DFT results

Within LDA, Ga2CuFe (space group No. 123) (+2.4% uniaxial strain along [001], other dimensions held) (remark: doubtful: it relaxed to a cell whose proportions differ from the given one's by over 8%) is found to have a density of electronic states g(E) within roughly 0.2 eV on either side of the Fermi level of 0.657 states/eV per atom, an average v_F of 3.713 10⁵ m/s, a DOS spin polarization near E_F of -2.81 %, a largest atomic spin magnetic moment of 0.799 μ_B, a MAE per atom (> 0 for easy axis) of 0.016 meV per atom and a MAE per unit volume (positive for easy-axis anisotropy) of 0.208 MJ/m³. Al2Ta5W (space group No. 115) was studied in LDA, where its density of electronic states g(E) within roughly 0.2 eV on either side of the Fermi level equals 1.329 states/eV per atom. Within vdW-DF-cx, ZnRu (space group No. 123) (on the lattice of FeZn) is found to have a density of electronic states g(E) within roughly 0.2 eV on either side of the Fermi level of 1.224 states/eV per atom and an average v_F of 4.335 10⁵ m/s. Fe4Co2PdNi (space group Amm2) was studied in PBEsol, where its density of electronic states g(E) within roughly 0.2 eV on either side of the Fermi level equals 0.977 states/eV per atom, its DOS spin polarization near E_F equals -65.37 % and its largest atomic spin magnetic moment equals 2.733 μ_B. Within PBEsol, AuCoRu6 (space group No. 200) is found to have a density of electronic states g(E) within roughly 0.2 eV on either side of the Fermi level of 1.313 states/eV per atom, a DOS spin polarization near E_F of 9.60 % and a largest atomic spin magnetic moment of 1.288 μ_B. Mo2W3N5 (space group No. 8) (+0.5% biaxial strain in the (001) plane) was studied in LDA, where its density of electronic states g(E) within roughly 0.2 eV on either side of the Fermi level equals 0.525 states/eV per atom. V3Ga (space group P63/mmc) was studied in r²SCAN (remark: doubtful: the average over energy may be far from the value at the Fermi level itself, and can even change the other way), where its density of electronic states g(E) within roughly 0.2 eV on either side of the Fermi level equals 1.403 states/eV per atom. CoSn2 (space group I4/mcm) was studied in PBEsol, where its density of electronic states g(E) within roughly 0.2 eV on either side of the Fermi level equals 0.493 states/eV per atom. Within r²SCAN, NbHfPb2O6 (space group No. 123) (remark: doubtful) is found to have a density of electronic states g(E) within roughly 0.2 eV on either side of the Fermi level of 0.424 states/eV per atom. Within r²SCAN, V2ZrC2 (space group No. 71) (on the lattice of ZrNb2C2) is found to have a density of electronic states g(E) within roughly 0.2 eV on either side of the Fermi level of 0.448 states/eV per atom. Ga2Fe5Ge (space group No. 139) was studied in PBEsol, where its density of electronic states g(E) within roughly 0.2 eV on either side of the Fermi level equals 0.840 states/eV per atom, its DOS spin polarization near E_F equals 45.74 % and its largest atomic spin magnetic moment equals 2.219 μ_B. TaTe2 (tantalum(IV) telluride) (space group No. 42) was studied in LDA (VWN), where its density of electronic states g(E) within roughly 0.2 eV on either side of the Fermi level equals 0.911 states/eV per atom and its average v_F equals 2.664 10⁵ m/s. Within PBEsol, ScRhIn5 (space group P4/mmm) is found to have a density of electronic states g(E) within roughly 0.2 eV on either side of the Fermi level of 0.326 states/eV per atom, an isotropic shear modulus μ (Hill approximation) of 34.65 GPa, a Hill-averaged Young's modulus of 91.42 GPa, a C11 of 138.5 GPa, a C12 of 48.08 GPa and a C13 of 63.14 GPa. C11b Cr2Al (space group I4/mmm) (-2% uniaxial strain along [100]) was studied in r2SCAN+rVV10, where its density of electronic states g(E) within roughly 0.2 eV on either side of the Fermi level equals 0.776 states/eV per atom, its average v_F equals 3.042 10⁵ m/s, its strain energy per atom equals 5.054 meV per atom and its tension-positive uniaxial stress equals -6.748 GPa. Within rev-vdW-DF2, V2CoS6 (space group No. 12) is found to have a density of electronic states g(E) within roughly 0.2 eV on either side of the Fermi level of 0.730 states/eV per atom. Within HSE06, Ba2TaSnO6 (space group P4/mmm) is found to have a density of electronic states g(E) within roughly 0.2 eV on either side of the Fermi level of 0.076 states/eV per atom. Within PBEsol, Al2MoTi3 (space group No. 164) is found to have a density of electronic states g(E) within roughly 0.2 eV on either side of the Fermi level of 0.453 states/eV per atom. Within SG4, ZnIr3La4 (space group No. 25) (+1.5% uniaxial strain along [100]) is found to have a density of electronic states g(E) within roughly 0.2 eV on either side of the Fermi level of 0.649 states/eV per atom, a strain energy per atom of 0.979 meV per atom and a tension-positive uniaxial stress of 0.839 GPa. CoMn2Ge (space group No. 123) (-1.5% biaxial strain in the (001) plane) was studied in PBEsol+SOC, where its density of electronic states g(E) within roughly 0.2 eV on either side of the Fermi level equals 0.910 states/eV per atom, its largest atomic spin magnetic moment equals 2.140 μ_B and its largest orbital moment magnitude on any atom equals 0.045 μ_B. Ru3Ti (space group No. 44) (on the lattice of CrRu3) was studied in TPSS, where its density of electronic states g(E) within roughly 0.2 eV on either side of the Fermi level equals 0.898 states/eV per atom and its average v_F equals 4.016 10⁵ m/s. Mg6Rh2Pt (space group P-3m1) was studied in LDA, where its density of electronic states g(E) within roughly 0.2 eV on either side of the Fermi level equals 0.300 states/eV per atom. Ti2CoS4 (space group No. 12) (at 4 GPa) was studied in MS-PBEl, where its density of electronic states g(E) within roughly 0.2 eV on either side of the Fermi level equals 0.558 states/eV per atom. Within PBEsol, WVCN (space group No. 156) is found to have a density of electronic states g(E) within roughly 0.2 eV on either side of the Fermi level of 0.545 states/eV per atom. Within mBEEF, Cu2AgIr3 (space group No. 156) is found to have a density of electronic states g(E) within roughly 0.2 eV on either side of the Fermi level of 0.814 states/eV per atom.